Computed values

## monoclinic gallium(III) oxide, carbon–silicon complex (C_O–Si_Ga), charge 0, spin 1/2, on the Ga site with 4 O at a mean 1.84 Å and the O site with 3 Ga at a mean 1.87 Å, about C1 symmetry, nucleus: Ga with 1 C at 1.94 Å and 5 O at 1.98 to 2.20 Å, 1.94 Å from the atom with the most spin
hybrid DFT (HSE06) results
⁶⁹Ga nuclear quadrupole coupling eQV_zz/h: -52.2 MHz
electric field gradient asymmetry parameter: 0.39
Voronoi spin population of the atom: 0.002 electrons
integrated s spin density inside the atomic PAW sphere: -0.010 electrons
net p-electron spin within the atom's projector augmented-wave sphere: -0.004 electrons
N_d↑ − N_d↓ in the atom's PAW sphere: 0.008 electrons

## gallium(III) nitride, scandium–fluorine complex (Sc_Ga–F_i), charge 0, spin 1/2, about Cs symmetry, nucleus: Ga with 4 N at 1.95 to 1.96 Å, 2.7 Å from the atom with the most spin
hybrid DFT (HSE06) results
remark: this charge is never the stable one
⁶⁹Ga nuclear quadrupole coupling eQV_zz/h: 4.30 MHz
electric field gradient asymmetry parameter: 0.80
Voronoi spin population of the atom: -0.001 electrons
integrated s spin density inside the atomic PAW sphere: -0.002 electrons
net p-electron spin within the atom's projector augmented-wave sphere: -0.004 electrons
N_d↑ − N_d↓ in the atom's PAW sphere: 0.002 electrons